First-principles data

* L11 PdPt, shear strain of +3% between the [11-20] and [0001] directions: vdW-DF-C09 density of states within about 0.2 eV of the Fermi level 1.749 states/eV per atom, mean Fermi velocity 3.574 10⁵ m/s
* monoclinic YScSi2O7 (C2, No. 5), uniaxial strain ε = +2% along [100]: PET-MAD-S 1.6 (machine-learned potential) volume 12.2 Å³ per atom